Formula, System, Theory, Remark, Thermochemical onset at 0 K [eV]
gas-phase EI fragmentation pathway SeBr(NH₂) + e⁻ → Se(NH₂) + Br⁺ + 2e⁻, -, PBE0-D3(BJ)//ωB97X-D3(BJ), not checked against measurements, 13.91
gas-phase dissociative ionization e⁻ + GeMe2(tBu) → GeMe(tBu) + CH3⁺ + 2 e⁻, -, r2SCAN-D4//ωB97X-D3(BJ), not checked against measurements, 12.28
gas-phase dissociative ionization e⁻ + GaMe(NH2) → Ga(NH2) + CH3⁺ + 2 e⁻, -, B2GP-PLYP-D3(BJ)//ωB97X-D3(BJ), not checked against measurements, 10.86
gas-phase dissociative electron attachment e⁻ + WO2(OEt)2 → WO(OEt)2 + O⁻, -, PBE0-D3(BJ)//ωB97X-D3(BJ), not checked against measurements, 5.55
the gas-phase dissociative electron attachment e⁻ + CH2SiH3 → SiH2CH2⁻ + H, parent molecule: silylmethyl radical, CCSD(T)//ωB97X-D3(BJ), not checked against measurements, 2.25
the gas-phase ion-pair formation e⁻ + Si(NMe2)3(OH) → Si(NMe2)2(OH)⁺ + NMe2⁻ + e⁻, -, ωB97M-V//ωB97X-D3(BJ), not checked against measurements, 9.17
dissociative ionization of gaseous CoBr by electron impact to form Co⁺ + Br + 2 e⁻, -, PBE0-D3(BJ)//ωB97X-D3(BJ), "not checked against measurements; the double hybrid and the other functionals disagree; includes a large, rough spin-orbit shift", 11.01
electron-induced heterolytic dissociation Ir(SiH₃)(CO)₄ → Ir(SiH₃)(CO)₃⁻ + CO⁺ in the gas phase, -, ωB97M-V//ωB97X-D3(BJ), not checked against measurements, 13.45
dissociative electron attachment to gas-phase WSF₂ yielding WF₂⁻ + S, -, CCSD(T)//ωB97X-D3(BJ), not checked against measurements; a ground state's spin is unsure, 4.28
gas-phase dissociative electron attachment e⁻ + iPrCpH → C7H9⁻ (SMILES C[CH]C1=CC=CC1) + CH3, parent molecule: 1-isopropylcyclopentadiene, B2GP-PLYP-D3(BJ)//ωB97X-D3(BJ), not checked against measurements, 2.30
dissociative electron attachment to gas-phase RhF(OH) yielding Rh(OH)⁻ + F, -, CCSD(T)//ωB97X-D3(BJ), not checked against measurements; a ground state's spin is unsure, 3.32
negative-ion formation pathway Co(NH₂) + e⁻ → NH₂⁻ + Co in the gas phase, -, B2GP-PLYP-D3(BJ)//ωB97X-D3(BJ), not checked against measurements, 1.66
dissociative electron capture by gaseous SiFClI₂ to give SiClI₂ + F⁻, -, B2GP-PLYP-D3(BJ)//ωB97X-D3(BJ), not checked against measurements, 2.85
gas-phase dissociative ionization e⁻ + TiCpF2 → TiF2⁺ + Cp + 2 e⁻, -, r2SCAN-D4//ωB97X-D3(BJ), not checked against measurements, 11.98
gas-phase dissociative electron attachment e⁻ + AlHEt → AlH⁻ + C2H5, -, CCSD(T)//ωB97X-D3(BJ), not checked against measurements, 1.48
the gas-phase dissociative ionization e⁻ + GaMe(NMe2) → GaMe⁺ + NMe2 + 2 e⁻, -, B2GP-PLYP-D3(BJ)//ωB97X-D3(BJ), not checked against measurements, 9.39
gas-phase dissociative ionization e⁻ + AlMe2I → AlMeI + CH3⁺ + 2 e⁻, -, r2SCAN-D4//ωB97X-D3(BJ), not checked against measurements, 13.35
gas-phase ion-pair formation e⁻ + SiF2(OSiMe3) → SiF2⁻ + OSiMe3⁺ (rearranged) + e⁻, -, r2SCAN-D4//ωB97X-D3(BJ), not checked against measurements, 9.49
the gas-phase dissociative ionization e⁻ + BiOF → BiF + O⁺ + 2 e⁻, -, CCSD(T)//ωB97X-D3(BJ), not checked against measurements, 17.20
"e + PH(OH) → H + P(OH)+ + 2e (dissociative ionization, gas phase)", -, ωB97M-V//ωB97X-D3(BJ), not checked against measurements, 11.43
gas-phase dissociative electron attachment e⁻ + Hacnac → CH3NHC(CH3)CHCO + CH3⁻, parent molecule: 4-methylamino-3-penten-2-one, PBE0-D3(BJ)//ωB97X-D3(BJ), not checked against measurements, 3.68
the gas-phase dissociative electron attachment e⁻ + GeMe3(NHtBu) → GeMe2(NHtBu) + CH3⁻, -, r2SCAN-D4//ωB97X-D3(BJ), not checked against measurements, 3.11
the gas-phase dissociative electron attachment e⁻ + InMe(PH3) → InMe⁻ + PH3, -, r2SCAN-D4//ωB97X-D3(BJ), not checked against measurements, -0.13
dissociative electron attachment to gas-phase FSO₃H yielding OSFO₂⁻ + H, parent molecule: fluorosulfonic acid, B2GP-PLYP-D3(BJ)//ωB97X-D3(BJ), not checked against measurements, -0.62